Compound  System  Functional  Remark  e²qQ/h of ²⁷Al [MHz]  Asymmetry parameter η  Voronoi spin population of the atom [electrons]  PAW-sphere s spin population of the atom [electrons]  d contribution to the site's PAW-sphere spin magnetisation [electrons]
2H-aluminum nitride  carbon on the nitrogen site adjacent to carbon on the nitrogen site, charge +1, spin 1/2, about Cs symmetry, nucleus: Al with 3 N at 1.89 Å and 2 C at 1.94 to 2.30 Å, 1.94 Å from the atom with the most spin  HSE  this charge is never the stable one  3.25  0.65  0.007  -0.001  0.001